First-principles data

Co5Ge2Ru2Si2 in P3m1, #156 by MACE-MPA-0 (machine-learned potential) (remark: without LO-TO splitting) -> highest-frequency Γ mode without LO–TO splitting 401 cm⁻¹
cubic SrTiO3 in Pm-3m by GW (G0W0@PBE) -> calculated direct band gap 3.766 eV; vs experiment: smallest direct gap 3.74 eV (photoelectrolysis quantum efficiency)
NiCu in Cmmm by PBE (remark: doubtful) -> density of electronic states g(E) within roughly 0.2 eV on either side of the Fermi level 0.864 states/eV per atom
Al3GaO6 in R-3, #148, -2% biaxial strain parallel to (0001) by PBEsol -> energy difference ΔE with respect to the unstrained lattice 12.91 meV per atom, direction-averaged in-plane stress σip (positive for tension) -10.92 GPa
GePdPtSi in Pmc2_1, #26, fixed PtNiGeSi cell by PBE -> density of electronic states g(E) within roughly 0.2 eV on either side of the Fermi level 0.249 states/eV per atom
IrCu2Al3 in P4/mmm by PBEsol -> bulk modulus 160 GPa
Ag2NbO6Ta in R3, #146 by PBEsol -> D_calc 8.124 g/cc, mean NN distance 2.023 Å, a-axis lattice constant 5.475 Å, unit-cell parameter c 13.83 Å, average Ag-site bond length (6 nearest neighbors) 2.564 Å
Mg2N4SiSn in Ama2, #40 by PBE (remark: doubtful: it includes the strain energy of another functional's geometry) -> ΔEf -0.65 eV/atom